At the r2SCAN+rVV10 level, a surface Si atom (bonded to F and 3 O; 1.6 Å below the surface's top heavy atom; one of 4 alike) of amorphous SiO2 surface at a coverage of 4.1 F atoms per nm² (remark: one small patch, and a learned potential made the glass; the surface is metastable, as it has a lower form) shows a bond length Si-F of 1.57 Å, a shortest bond length Si-O of 1.61 Å and a longest bond length Si-O of 1.63 Å.
At the r2SCAN+rVV10 level, a Si atom (in C2H6FSi; bonded to F and 2 C, and to Ru of the surface) of reacted SiMe3F (split into C2H6FSi (on Ru) and CH3 (on Ru)) on pristine RuAl (110) facet (surface coverage 1.00 nm⁻²) (remark: other products may be lower) shows a bond length Si-F of 1.69 Å, a bond length Si-C of 1.88 Å, a bond length Si-Ru (to the surface) of 2.42 Å and a height above the adsorbate-free surface's top heavy atom of 2.4 Å.
According to r2SCAN+rVV10, a surface Si atom (bonded to F and 3 Si, and to N of the adsorbate; 1.3 Å below the adsorbate-free surface's top heavy atom) beside intact adsorbed HNMe2 on (2×1)-reconstructed Si(100) surface with each dimer atom capped by one F (surface coverage 0.85 nm⁻²) has a bond length Si-F of 1.64 Å, a shortest bond length Si-Si of 2.40 Å, a longest bond length Si-Si of 2.51 Å and a bond length Si-N (to the adsorbate) of 2.06 Å.
According to PBEsol at r2SCAN's lattice, a nearest-neighbor F_i–Si_Hf pair in baddeleyite-type HfO2 (C1 geometry, q = -1) has a bond length Si-F (at the defect) of 1.541 Å.
According to r2SCAN+rVV10, a Si atom (in C2H6FSi; bonded to F and 2 C, and to Ru of the surface) of reacted SiMe3F (split into C2H6FSi (on Ru) and CH3 (on Ru)) on bare Ru(0001) (coverage 0.99 per nm²) (remark: other products may be lower) has a bond length Si-F of 1.68 Å, a bond length Si-C of 1.88 Å, a bond length Si-Ru (to the surface) of 2.43 Å and a height above the adsorbate-free surface's top heavy atom of 2.3 Å.
At the r2SCAN+rVV10 level, a Si atom (bonded to F and 3 C) of intact adsorbed SiMe3F on amorphous Al2O3 with 7.2 OH per nm² (coverage 0.90 per nm²) (remark: one small patch, and a learned potential made the glass; the surface is metastable, as it has a lower form) shows a bond length Si-F of 1.67 Å, a shortest bond length Si-C of 1.84 Å, a longest bond length Si-C of 1.85 Å and a height above the adsorbate-free surface's top heavy atom of 1.1 Å.